- MgCu5 (space group R32), B interstitial: r2SCAN partial atomic volume of a single added B atom 10.4 Å^3, change in total magnetic moment of the cell on adding one B atom 0.00 Bohr magnetons
- fluorite-type CoSi2 (space group Fm-3m), interstitial B: r2SCAN (remark: with one Co atom pushed out of its site) partial atomic volume of a single added B atom 4.9 Å^3
- TaV3C (space group Pnma), interstitial B: r2SCAN partial atomic volume of a single added B atom 8.3 Å^3, change in total magnetic moment of the cell on adding one B atom 0.00 Bohr magnetons
- NiGe64 (space group R-3m), B interstitial: r2SCAN partial atomic volume of a single added B atom 18.3 Å^3, change in total magnetic moment of the cell on adding one B atom 0.89 Bohr magnetons
- HgCd4Te5 (space group R3m), B interstitial: r2SCAN+rVV10 partial atomic volume of a single added B atom -0.5 Å^3, change in total magnetic moment of the cell on adding one B atom 0.00 Bohr magnetons
- Cu7Ag (space group Fm-3m), B interstitial: r2SCAN partial atomic volume of a single added B atom 9.4 Å^3, change in total magnetic moment of the cell on adding one B atom 0.00 Bohr magnetons
- AlB2-type ZrB2, native B interstitial: r2SCAN partial atomic volume of a single added B atom 12.9 Å^3, change in total magnetic moment of the cell on adding one B atom 0.00 Bohr magnetons
- Cd3Se2S (space group Cc), B interstitial: r2SCAN+rVV10 partial atomic volume of a single added B atom 22.8 Å^3, change in total magnetic moment of the cell on adding one B atom 0.00 Bohr magnetons